DFT results

At the B2GP-PLYP-D3(BJ)//ωB97X-D3(BJ) level, the gas-phase dissociative electron attachment e⁻ + MgCl(SMe) → MgCl⁻ + SMe (remark: not checked against measurements) shows a thermochemical threshold energy at 0 K of 1.63 eV.
At the PBE0-D3(BJ)//ωB97X-D3(BJ) level, the gas-phase dissociative electron attachment e⁻ + HiPr-amd → CH3CHNHC(CH3)NCH(CH3)2⁻ + CH3 (parent molecule: N,N'-diisopropylacetamidine) (remark: not checked against measurements) shows a thermochemical threshold energy at 0 K of 3.27 eV.
According to PBE0-D3(BJ)//ωB97X-D3(BJ), the gas-phase dissociative ionization e⁻ + GeCl2(OMe) → GeCl2 + OCH3⁺ (rearranged) + 2 e⁻ (remark: not checked against measurements) has a thermochemical threshold energy at 0 K of 8.98 eV.
At the PBE0-D3(BJ)//ωB97X-D3(BJ) level, the gas-phase ion-pair formation e⁻ + Ca(allyl) → Ca⁺ + allyl⁻ + e⁻ (remark: not checked against measurements) shows a thermochemical threshold energy at 0 K of 7.25 eV.
At the PBE0-D3(BJ)//ωB97X-D3(BJ) level, the gas-phase EI fragmentation GaCl₂(OH) + e⁻ → [GaCl(OH)]⁺ + Cl + 2e⁻ (remark: not checked against measurements) shows a thermochemical threshold energy at 0 K of 12.13 eV.
According to PBE0-D3(BJ)//ωB97X-D3(BJ), the gas-phase dissociative electron attachment e⁻ + AlCl3(NHMe2) → AlCl3⁻ + HNMe2 (remark: not checked against measurements) has a thermochemical threshold energy at 0 K of 0.41 eV.
At the r2SCAN-D4//ωB97X-D3(BJ) level, the gas-phase dissociative ionization e⁻ + Ta(NEt)Cl3 → TaCl3⁺ + NEt + 2 e⁻ (remark: not checked against measurements) shows a thermochemical threshold energy at 0 K of 13.52 eV.
According to r2SCAN-D4//ωB97X-D3(BJ), dissociative ionization of gaseous InCl₂(NiPr₂) to InCl₂⁺ + NiPr₂ + 2e⁻ by electron impact (remark: not checked against measurements) has a thermochemical threshold energy at 0 K of 10.38 eV.
According to B2GP-PLYP-D3(BJ)//ωB97X-D3(BJ), the gas-phase dissociative electron attachment e⁻ + SeOCl2 → SeOCl + Cl⁻ (remark: not checked against measurements) has a thermochemical threshold energy at 0 K of -1.33 eV.
At the r2SCAN-D4//ωB97X-D3(BJ) level, the inelastic electron–PbH₃ collision yielding the anion H⁻ and a PbH₂⁺ cation made of loosely bound fragments in the gas phase (remark: not checked against measurements) shows a thermochemical threshold energy at 0 K of 7.54 eV.
According to PBE0-D3(BJ)//ωB97X-D3(BJ), the gas-phase dissociative electron attachment e⁻ + MgF2 → MgF + F⁻ (remark: not checked against measurements) has a thermochemical threshold energy at 0 K of 2.51 eV.
At the ωB97M-V//ωB97X-D3(BJ) level, the gas-phase dissociative ionization e⁻ + RhMe → Rh⁺ + CH3 + 2 e⁻ (remark: not checked against measurements; a ground state's spin is unsure; an atom's spin-orbit lowering may be too small) shows a thermochemical threshold energy at 0 K of 9.55 eV.
At the CCSD(T)//ωB97X-D3(BJ) level, the reaction NI(g) + e⁻ → N⁺(g) + I⁻(g) + e⁻ (remark: not checked against measurements) shows a thermochemical threshold energy at 0 K of 13.09 eV.
According to CCSD(T)//ωB97X-D3(BJ), dissociative ionization of gaseous SiCl₂(PH₃) to SiCl₂⁺ + PH₃ + 2e⁻ by electron impact (remark: not checked against measurements) has a thermochemical threshold energy at 0 K of 9.89 eV.
At the PBE0-D3(BJ)//ωB97X-D3(BJ) level, the gas-phase dissociative ionization e⁻ + ZnEt(OMe) → ZnEt + OCH3⁺ (rearranged) + 2 e⁻ (remark: not checked against measurements) shows a thermochemical threshold energy at 0 K of 10.80 eV.
According to r2SCAN-D4//ωB97X-D3(BJ), the gas-phase DEA reaction CFClBr₂ + e⁻ → CFClBr + Br⁻ (remark: not checked against measurements) has a thermochemical threshold energy at 0 K of -0.94 eV.